Computed values

Calculations on AgZn2 intermetallic (space group No. 164) with DFT (PBEsol) yield a lowest Γ-point phonon frequency excluding acoustic modes (imaginary reported as negative) of 76.98 cm^-1.
With DFT (r2SCAN), we obtain for D03 Fe3Si (-1.6% [001] uniaxial strain) a lowest Γ-point phonon frequency excluding acoustic modes (imaginary reported as negative) of 237.0 cm^-1.
With PET-OMat-S (machine-learned potential), we obtain for hafnium vanadium carbide (Hf3VC4) (space group No. 47) a lowest Γ-point phonon frequency excluding acoustic modes (imaginary reported as negative) of 79.72 cm^-1.
Calculations on cobalt zinc silicide (CoZnSi) (space group No. 11) (lattice fixed to that of CoAlSi) with MACE-MPA-0 (machine-learned potential) yield a lowest Γ-point phonon frequency excluding acoustic modes (imaginary reported as negative) of 103.5 cm^-1.
Calculations on titanium zirconium vanadium silicide (TiZrV2Si2) (space group No. 107) with MACE-MPA-0 (machine-learned potential) yield a lowest Γ-point phonon frequency excluding acoustic modes (imaginary reported as negative) of 141.5 cm^-1.
With DFT (PBEsol), we obtain for HfIr intermetallic (space group No. 123) (lattice fixed to that of NbIr) a lowest Γ-point phonon frequency excluding acoustic modes (imaginary reported as negative) of 128.7 cm^-1.
With vdW-DF3-opt2, we obtain for barium scandium selenide (BaScSe2) (space group No. 166) a lowest Γ-point phonon frequency excluding acoustic modes (imaginary reported as negative) of 104.3 cm^-1.
Calculations on Ti2Ru3Bi2 intermetallic (space group No. 160) with DFT (PBEsol) yield a lowest Γ-point phonon frequency excluding acoustic modes (imaginary reported as negative) of 86.67 cm^-1.
Calculations on sodium silver titanium selenide (NaAg3TiSe4) (space group No. 215) with DFT (r2SCAN) yield a lowest Γ-point phonon frequency excluding acoustic modes (imaginary reported as negative) of 29.53 cm^-1, a mean high-frequency relative permittivity of 5.521, a n_∞ (orientational average) of 2.350 and a birefringence n_∥ − n_⊥ relative to the optic axis of 0.000.
Calculations on lithium nitride (LiN3) (space group No. 166) with PET-MAD-S 1.6 (machine-learned potential) yield a lowest Γ-point phonon frequency excluding acoustic modes (imaginary reported as negative) of 108.2 cm^-1.
Calculations on eta-Ti3N2 (at a pressure of 20 GPa) with DFT (r2SCAN) yield a lowest Γ-point phonon frequency excluding acoustic modes (imaginary reported as negative) of 166.1 cm^-1.
With HSEsol, we obtain for inverse Heusler GaNiMn2 (space group No. 216) a lowest Γ-point phonon frequency excluding acoustic modes (imaginary reported as negative) of 147.5 cm^-1.
Calculations on MgHgZn2Te4 (space group P3m1) with DFT (r2SCAN) yield a lowest Γ-point phonon frequency excluding acoustic modes (imaginary reported as negative) of 23.44 cm^-1.
Calculations on BaHgSn intermetallic (space group No. 187) with hybrid DFT (HSE06) yield a lowest Γ-point phonon frequency excluding acoustic modes (imaginary reported as negative) of 28.11 cm^-1.
With DFT (r2SCAN), we obtain for LiRbTeBr6 (space group No. 149) a lowest Γ-point phonon frequency excluding acoustic modes (imaginary reported as negative) of 30.41 cm^-1, a mean high-frequency relative permittivity of 3.416, a n_∞ (orientational average) of 1.848 and a birefringence n_∥ − n_⊥ relative to the optic axis of -0.188.
With DFT (PBEsol), we obtain for LaC8 (space group P6/mmm) a lowest Γ-point phonon frequency excluding acoustic modes (imaginary reported as negative) of 123.0 cm^-1.
With DFT (r2SCAN), we obtain for Mg2Be2STe3 (space group No. 25) a lowest Γ-point phonon frequency excluding acoustic modes (imaginary reported as negative) of 41.40 cm^-1.
With DFT (r2SCAN), we obtain for BeCN2 (space group No. 122) (at a pressure of 6 GPa) a lowest Γ-point phonon frequency excluding acoustic modes (imaginary reported as negative) of 132.4 cm^-1, a κ_l,avg (300 K) of 28.94 W/m-K, a lattice thermal conductivity κ_⊥ (normal to c) at 300 K of 22.44 W/m-K, a c-axis κ_lat at 300 K of 41.94 W/m-K and an average κ_L at 300 K (isotopically pure) of 29.00 W/m-K.
With PET-OMat-S (machine-learned potential), we obtain for LaPtNiAl intermetallic (space group No. 160) a lowest Γ-point phonon frequency excluding acoustic modes (imaginary reported as negative) of 82.58 cm^-1.
Calculations on scandium tin arsenide (Sc2SnAs) (space group No. 166) with DFT-LDA yield a lowest Γ-point phonon frequency excluding acoustic modes (imaginary reported as negative) of 109.6 cm^-1.
With DFT (r2SCAN), we obtain for barium lead gallium oxide (BaPb3Ga4O10) (space group No. 1) a lowest Γ-point phonon frequency excluding acoustic modes (imaginary reported as negative) of 30.76 cm^-1, a mean high-frequency relative permittivity of 4.465 and a n_∞ (orientational average) of 2.113.
With hybrid DFT (HSE06), we obtain for LiTlGeF6 (space group P312) a lowest Γ-point phonon frequency excluding acoustic modes (imaginary reported as negative) of 45.90 cm^-1.
With SG4, we obtain for zirconium tantalum silicide (ZrTaSi) (space group No. 139) a lowest Γ-point phonon frequency excluding acoustic modes (imaginary reported as negative) of 139.4 cm^-1.
Calculations on CoPdAs (space group F-43m) with SOGGA yield a lowest Γ-point phonon frequency excluding acoustic modes (imaginary reported as negative) of 206.5 cm^-1.